Calculated properties

At the DFT (PBE) level, Sn substituting for Pb (next to 10 Pb and 2 Sb) in Pb4Sb (P-1) (1 in 28) shows a lattice constant a of 3.654 Å, a lattice constant b of 6.323 Å, a lattice constant c of 7.338 Å and a change in volume per atom of 0.129 %.